Computed values

1. first reaction intermediate as water cleaves the Si-N bond of SiF<sub>3</sub>-N(SiH<sub>3</sub>)<sub>2</sub> (a Si₃N₄ cluster model) in aqueous solution, 2 further explicit waters, in pure water, associative path; at this point: adduct: ωB97M-V/SMD//B3LYP-D4 Si-N Wiberg bond order (bond to the leaving group) 0.74, intrinsic atomic orbital charge on the central Si 1.98 e, intrinsic atomic orbital charge on the leaving N -1.33 e, Si-O Wiberg bond order (new bond) 0.56
2. first transition state for cleavage of the Si–N bond in the SiCN cluster model SiF<sub>3</sub>-N(CH<sub>3</sub>)SiH<sub>3</sub> by OH⁻ in aqueous solution, 3 further explicit waters, etchant at 1 mol/L, associative path; at this point: Si-O forms and H transfer: ωB97M-V/SMD//B3LYP-D4 Si-N Wiberg bond order (bond to the leaving group) 0.82, intrinsic atomic orbital charge on the central Si 2.03 e, intrinsic atomic orbital charge on the leaving N -1.05 e, Si-O Wiberg bond order (forming bond) 0.12